1. In2MgLi in F-43m, #216: PET-MAD-S 1.6 (machine-learned potential) cell volume per atom 22.1 Å³/atom
2. Tl3Au in Pm-3n, #223: r²SCAN+SOC (remark: doubtful) DOS within ~0.2 eV of EF 0.376 states/eV per atom
3. Al3Cu3AgPt5 in P2/m, #10, -3% biaxial strain in the (100) plane, other dimensions held: DFT-PBEsol DOS within ~0.4 eV of EF 0.206 states/eV per atom, energy difference ΔE with respect to the unstrained lattice 39.89 meV per atom, mean in-plane stress (negative in compression) -16.48 GPa
4. TiZrGe in Cmcm, +2.4% biaxial strain in the (001) plane, other dimensions held: DFT-PBEsol DOS at the Fermi level 1.276 states/eV per atom, energy difference ΔE with respect to the unstrained lattice 18.94 meV per atom, mean in-plane stress (negative in compression) 6.850 GPa
5. Au4O3S3 in C2, #5, +2% biaxial strain in the (001) plane: DFT (LDA) longest Au–neighbour distance in the first coordination sphere 2.349 Å, (001) out-of-plane strain -1.667 %
6. GaCr3B4 in Pmmm, #47, +2.4% biaxial strain in the (001) plane: DFT-PBEsol DOS within ~0.2 eV of EF 0.585 states/eV per atom, energy difference ΔE with respect to the unstrained lattice 15.27 meV per atom, mean in-plane stress (negative in compression) 11.91 GPa
7. Cd2GaTaAs4 in Pmm2: rev-vdW-DF2 cell volume per atom 26.9 Å³/atom
8. AlGaCO in P3m1, #156, at 10 GPa: DFT (LDA) (remark: doubtful: the average over energy may be far from the value at the Fermi level itself, and can even change the other way) DOS within ~0.2 eV of EF 0.116 states/eV per atom
9. MoVN2 in Pmm2: DFT (r2SCAN) mass density 7.774 g/cm3, average nearest-neighbour interatomic distance 2.107 Å, unit cell dimension a 2.737 Å, b-axis lattice constant 2.812 Å, cell length c 4.854 Å, mean Mo-site bond distance (CN = 6) 2.144 Å
10. Na3InF6 in Fm-3m, at 10 GPa: DFT-PBEsol cell volume per atom 13.0 Å³/atom
11. CdPbSe2 in R3m, #160, at 4 GPa: GLLB-SC theoretical bandgap energy 1.50 eV
12. TaTiLaO6 in Pna2_1, #33, -2.25% biaxial strain in the (001) plane: DFT-PBE longest O–neighbour distance in the first coordination sphere 2.151 Å, (001) out-of-plane strain 2.032 %
13. GaCuSrP2 in I-4m2, #119: PET-OMat-S (machine-learned potential) softest optical mode frequency at q = 0 (negative if unstable) 74.79 cm^-1
14. NiPdFe2 in P4/mmm, #123, on the lattice of Fe2CoNi: DFT-PBEsol average nearest-neighbour interatomic distance 2.413 Å, mean Pd-site bond distance (CN = 14) 2.654 Å
15. Al2Zr4SbP in Pm, #6: DFT (r2SCAN) theoretical bandgap energy 0.00 eV
16. TlFeNaO3 in Fddd, #70: PBE+U unit cell dimension a 7.057 Å, b-axis lattice constant 9.058 Å, cell length c 19.36 Å